Calculated properties

formula  theory  remark  result
an O vacancy holding one H in amorphous Ga-Zn oxide (Ga:Zn = 5:1)  r2SCAN meta-GGA  a learned potential made the glass; not checked against measurements  site-to-site standard deviation of the minimum single-hop barrier from metal-bound H to a hydroxyl, q = +1 0.26 eV; σ(E_a,min) over sites for a single metal-to-metal H hop, q = +1 0.53 eV
interstitial H in amorphous In-Ga-Zn oxide (In:Ga:Zn = 1:1:2)  HISS  a learned potential made the glass; not checked against measurements; in r2SCAN it would probably ionise first at some sites  σ(E_a,min) over sites for a single metal-to-metal H hop, q = -1 0.39 eV
O vacancy holding two H in amorphous InGaZnO4  HSE06 hybrid DFT  a learned potential made the glass; not checked against measurements  s.d. among sites of the barrier for the easiest single hop taking two metal-bound hydrogen atoms to one metal-bound hydrogen atom and an OH group (defect charge 0) 0.34 eV; σ(E_a,min) over sites for a single metal-to-metal H hop, q = 0 0.47 eV
amorphous indium gallium zinc oxide (In:Ga:Zn = 4:2:3 in atomic ratio) with interstitial hydrogen  HSE06 hybrid DFT  a learned potential made the glass; not checked against measurements; only 10 of 24 sites gave a value; a larger cell would probably lower r2SCAN's barrier at most sites  site-to-site standard deviation of the minimum single-hop barrier from metal-bound H to a hydroxyl, q = -1 0.46 eV
oxygen vacancy in amorphous In–Ga–Zn–O (In:Ga:Zn = 5:1:3)  DD-PBE0  a learned potential made the glass; not checked against measurements; in r2SCAN it would probably ionise first at most sites; a larger cell would probably lower r2SCAN's barrier at most sites  SD over sites of the lowest one-hop vacancy diffusion barrier, charge state 0 0.60 eV
interstitial H in amorphous In-Ga-Zn oxide (In:Ga:Zn = 10:1:1)  HISS  a learned potential made the glass; not checked against measurements; in r2SCAN it would probably ionise first at some sites  σ(E_a,min) over sites for a single metal-to-metal H hop, q = -1 0.44 eV
V_O defect in amorphous In-Ga oxide, In/Ga = 2/1  HSE06 hybrid DFT  a learned potential made the glass; not checked against measurements  SD over sites of the lowest one-hop vacancy diffusion barrier, charge state +2 0.36 eV
amorphous indium gallium zinc oxide (In:Ga:Zn = 4:1:1 in atomic ratio) with interstitial hydrogen  HISS  a learned potential made the glass; not checked against measurements  σ(E_m,min) over sites, proton hop to another O, q = +1 0.26 eV
substitutional H on an O site in amorphous indium zinc oxide (In/Zn = 5/1)  r2SCAN meta-GGA  a learned potential made the glass; not checked against measurements; in r2SCAN it would probably ionise first at some sites  site-to-site standard deviation of the minimum single-hop barrier from metal-bound H to a hydroxyl, q = +1 0.33 eV
amorphous indium gallium zinc oxide (In:Ga:Zn = 3:1:2 in atomic ratio) with interstitial hydrogen  DD-PBE0  a learned potential made the glass; not checked against measurements; in r2SCAN it would probably ionise first at some sites  σ(E_a,min) over sites for a single metal-to-metal H hop, q = -1 0.41 eV
interstitial H in amorphous In-Zn oxide (In:Zn = 1:5)  DD-PBE0  a learned potential made the glass; not checked against measurements; in r2SCAN it would probably ionise first at some sites; a larger cell would probably lower r2SCAN's barrier at some sites  σ(E_a,min) over sites for a single metal-to-metal H hop, q = -1 0.40 eV
amorphous indium gallium zinc oxide (In:Ga:Zn = 1:3:6 in atomic ratio) with interstitial hydrogen  HSE06 hybrid DFT  a learned potential made the glass; not checked against measurements  σ(E_m,min) over sites, proton hop to another O, q = +1 0.22 eV
an O vacancy holding two H in amorphous In-Ga-Zn oxide (In:Ga:Zn = 3:2:1)  DD-PBE0  a learned potential made the glass; not checked against measurements; in r2SCAN it would probably ionise first at some sites; a larger cell would probably lower r2SCAN's barrier at some sites  site-to-site standard deviation of the minimum single-hop activation energy for 2 M–H → H2 (q = 0) 0.23 eV
amorphous indium gallium zinc oxide (In:Ga:Zn = 2:3:1 in atomic ratio) with interstitial hydrogen  HSE06 (relaxed in HSE06)  a learned potential made the glass; not checked against measurements; only 13 of 32 sites gave a value; in r2SCAN it would probably ionise first at some sites; a larger cell would probably lower r2SCAN's barrier at some sites  site-to-site standard deviation of the minimum single-hop barrier from metal-bound H to a hydroxyl, q = -1 0.35 eV
oxygen vacancy in amorphous In–Ga–Zn–O (In:Ga:Zn = 1:4:1)  HSE06 hybrid DFT  a learned potential made the glass; not checked against measurements  SD over sites of the lowest one-hop vacancy diffusion barrier, charge state +2 0.31 eV
interstitial H in amorphous In-Ga-Zn oxide (In:Ga:Zn = 1:1:4)  DD-PBE0  a learned potential made the glass; not checked against measurements; only 11 of 24 sites gave a value; in r2SCAN it would probably ionise first at some sites; a larger cell would probably lower r2SCAN's barrier at most sites  site-to-site standard deviation of the minimum single-hop barrier from metal-bound H to a hydroxyl, q = -1 0.24 eV
an O vacancy holding one H in amorphous In-Ga-Zn oxide (In:Ga:Zn = 2:1:1)  HISS  a learned potential made the glass; not checked against measurements  site-to-site standard deviation of the minimum single-hop barrier from metal-bound H to a hydroxyl, q = +1 0.35 eV; σ(E_a,min) over sites for a single metal-to-metal H hop, q = +1 0.62 eV
interstitial H in amorphous Ga-Zn oxide (Ga:Zn = 2:1)  HSE06 hybrid DFT  a learned potential made the glass; not checked against measurements; in r2SCAN it would probably ionise first at some sites  σ(E_a,min) over sites for a single metal-to-metal H hop, q = -1 0.29 eV
substitutional H on an O site in amorphous indium zinc oxide (In/Zn = 1/3)  DD-PBE0  a learned potential made the glass; not checked against measurements; in r2SCAN it would probably ionise first at some sites  site-to-site standard deviation of the minimum single-hop barrier from metal-bound H to a hydroxyl, q = +1 0.29 eV
interstitial H in amorphous In-Ga-Zn oxide (In:Ga:Zn = 2:1:2)  DD-PBE0  a learned potential made the glass; not checked against measurements  σ(E_m,min) over sites, proton hop to another O, q = +1 0.27 eV
V_O defect in amorphous In-Ga oxide, In/Ga = 1/2  HSE06 (relaxed in HSE06)  a learned potential made the glass; not checked against measurements; only 15 of 32 sites gave a value; in r2SCAN it would probably ionise first at most sites; a larger cell would probably lower r2SCAN's barrier at most sites  SD over sites of the lowest one-hop vacancy diffusion barrier, charge state 0 0.60 eV